Calculated properties

1. monoclinic Sr2Bi2O2S3 (C2/m), (010)-oriented surface, film thickness 5.9 Å: HSE CBM depth below vacuum 3.4 eV
2. monoclinic ordered GeS0.375Se0.375Te0.25 (Cm), 2D sheet, 1-layer-thick film: HISS (remark: doubtful) CBM depth below vacuum 3.3 eV
3. orthorhombic silicon diphosphide (Pnma), 2D sheet, thickness of 3 layers: EV93 CBM depth below vacuum 3.8 eV
4. Lu4Hf3O12 (P-1), (100) surface, 12.0 Å film: HSE CBM depth below vacuum 1.6 eV
5. BaSiF6 (Fm-3m), (110) surface, 9.0 Å film: r²SCAN CBM depth below vacuum 1.8 eV
6. CaLaPTe (R3m), (11-20) surface, 10.8 Å film: DFT-LDA CBM depth below vacuum 3.5 eV
7. MoSeTe, sheet: r²SCAN CBM depth below vacuum 3.9 eV
8. orthorhombic ZrSnTe4 (Imma), (110)-oriented surface, film thickness 11.2 Å: GGA-PBEsol CBM depth below vacuum 5.1 eV
9. RbVBr3 (P63/mmc), (10-10) surface, 19.0 Å film: GGA-PBEsol CBM depth below vacuum 2.5 eV
10. Ga2SeS, I substituting for Se in a sheet, 1 in 8: r²SCAN (remark: doubtful) CBM depth below vacuum 4.1 eV
11. trigonal NaLiCuF6 (P312), (11-20)-oriented surface, film thickness 7.5 Å: r2SCAN+D3(BJ)-ATM CBM depth below vacuum 7.9 eV
12. ordered Hf0.5Zr0.5S0.5Se1.5, neutral vacancy on the zirconium sublattice (V(Zr)) in a sheet, 48-atom supercell: HISS (remark: doubtful) CBM depth below vacuum 4.8 eV